[rVV10] FeS [P4/nmm, tetragonal], under uniaxial strain of +1% in the [100] direction: lowest optical phonon at the zone centre (negative if imaginary) = 241.1 cm⁻¹
[DFT-PBEsol] CuTi5 [Cmmm, orthorhombic]: lowest optical phonon at the zone centre (negative if imaginary) = -65.91 cm⁻¹
[r2SCAN+D3(BJ)] LaHBrI [R3m, rhombohedral]: lowest optical phonon at the zone centre (negative if imaginary) = 81.22 cm⁻¹
[GAM] RuO2 [P4_2/mnm, tetragonal]: lowest optical phonon at the zone centre (negative if imaginary) = 172.2 cm⁻¹
[PET-OMAD-S (machine-learned potential)] W5TaTi2 [C2/m, monoclinic], (001) in-plane biaxial strain of +4.5%, no out-of-plane cell relaxation: lowest optical phonon at the zone centre (negative if imaginary) = 104.5 cm⁻¹
[DFT-r2SCAN] ZrTiRh [P4/nmm]: lowest optical phonon at the zone centre (negative if imaginary) = 89.52 cm⁻¹
[PET-OMat-S (machine-learned potential)] CdHg4Te5 [Imm2]: lowest optical phonon at the zone centre (negative if imaginary) = 24.06 cm⁻¹
[DFT-r2SCAN] BiLi4RbCsSb [Pmm2, orthorhombic], pressure: 8 GPa: lowest optical phonon at the zone centre (negative if imaginary) = 52.56 cm⁻¹
[DFT-PBEsol] SnTiSi2O7 [C2]: lowest optical phonon at the zone centre (negative if imaginary) = 48.06 cm⁻¹, mean electronic relative permittivity = 5.448, long-wavelength refractive index (mean over directions) = 2.334
[SevenNet-0 (machine-learned potential)] Ti3C2Ta [P6_3/mmc, hexagonal]: lowest optical phonon at the zone centre (negative if imaginary) = 29.33 cm⁻¹
[DFT-PBEsol] Ti2Mo2C3 [I4/mmm]: lowest optical phonon at the zone centre (negative if imaginary) = 175.3 cm⁻¹, resistivity from phonons at 300 K (in the basal plane) = 30.10 μΩ cm, resistivity from phonons at 300 K (along c) = 53.31 μΩ cm, electron-phonon coupling constant λ = 0.749, electrons' mean free path at 300 K = 3.239 nm
[MACE-MPA-0 (machine-learned potential)] Mn2ScSi2 [I4/mmm, tetragonal], in the unit cell of ErMn2Si2: lowest optical phonon at the zone centre (negative if imaginary) = 154.4 cm⁻¹